When a Te self-interstitial in zinc-blende CdTe (No. 216) (charge +2, atom: Cd with 4 Te at 2.74 to 3.20 Å, 3.2 Å from the defect) is calculated with r²SCAN ΔSCF (remark: such values missed their lab check, which had only other elements; metastable, as the same atoms form a lower defect), the core-level Cd 3d binding-energy shift (relative to the perfect crystal) is 0.94 eV, the initial-state part of the Cd 3d shift (relative to the perfect crystal) is 0.97 eV and the final-state (screening) part of the Cd 3d shift (relative to the perfect crystal) is -0.03 eV.